* K3CeTa2O9 (space group P-3m1): r²SCAN ΔEf -2.79 eV per atom
* CoFeV4O12 (space group P1): r²SCAN+U ΔEf -2.16 eV per atom
* KCaYBr6 (space group P-31c): r²SCAN+rVV10 ΔEf -2.17 eV per atom
* NaTlAl2Cl8 (space group R-3): r²SCAN+rVV10 ΔEf -1.85 eV per atom
* KGdO2 (space group P63/mmc): r²SCAN ΔEf -2.91 eV per atom
* Li2CaBr4 (space group C2/m): r²SCAN+rVV10 ΔEf -1.96 eV per atom
* MgZr2Al (space group P4/mmm): r²SCAN ΔEf -0.24 eV per atom
* UP2O8Cl (space group C2/m): r²SCAN ΔEf -2.35 eV per atom